DFT results

At the MACE-MPA-0 (machine-learned potential) level, Ba2O6SmZr (No. 12) shows an E_form of -3.08 eV per atom.

At the LDA level, Ga2TiZn (No. 123) shows an E_form of -0.49 eV per atom.